Calculated properties

Compound & Case & Theory & Remark & Result \\
\hline
clean Σ9 (221)[1$\bar{1}$0] symmetric tilt boundary of fcc Al & 0 K tensile test normal to the GB at fixed cross section, bicrystal model with 80 sites, 5.6 Å smallest width and 14 Å GB spacing, plane waves up to 450 eV, elongation relative to the clean bicrystal, tension positive & r2SCAN meta-GGA & - & normal stress (at 18% strain) 9.3 GPa; normal stress (at 19.5% strain) 9.4 GPa; normal stress (at 20.25% strain) 7.3 GPa; normal stress (at 21% strain) 7.5 GPa; normal stress (at 24% strain) 7.9 GPa; normal stress (at 27% strain) 8.1 GPa \\
alpha-Al$_2$O$_3$ & Nb$_{\mathrm{Al}}$, defect charge of +2 & PBEsol (partly with r2SCAN force constants) + T-matrix & not checked against measurements; the defect's scattering is probably a little low; a charged defect's resonance can depend on the cell's size & lowest resonant phonon-scattering frequency (sharp or broad, from the scattering phase shifts) 4.2 THz \\
solid Lu(C15H26NSi)(C4H14NSi2)2 (C15H26NSi has SMILES Cc1c(C)c(C)[c-]([Si](C)(C)N2CCCC2)c1C, C4H14NSi2 has SMILES C[SiH](C)[N-][SiH](C)C) & P21/c phase, molecular solid, 4 formula units in each primitive cell & rev-vdW-DF2 & this method missed its lab check on differences between like compounds; this functional's sublimation energies depend on the pseudopotentials & static sublimation energy (no vibrations) 167.1 kJ/mol; sublimation enthalpy at 298 K (estimated as the static energy minus 2RT) 162.1 kJ/mol; energy to separate the crystal into unrelaxed molecules 178.7 kJ/mol; energy change of a free molecule on relaxing from its shape in the crystal -11.7 kJ/mol \\
hydroxylated (101) face of α-cristobalite SiO$_2$ with 4.9 OH nm⁻² present as single silanols & band of the O-H stretch of hydrogen-bonded OH bonded to Si (the higher in wavenumber of 2 such; one mode per cell) at the reacting site before the step Ge-O-H* + HfCl4 → Ge-O-HfCl3* + HCl (earlier: GeCl4 binds at O-H and loses Cl as HCl, then H2O replaces the grafted group's Cl with OH, releasing HCl (three times)), computational cell 1.6 nm² in area & rev-vdW-DF2 & such values missed their lab check in r2SCAN+rVV10 & harmonic wavenumber 3468 cm-1 \\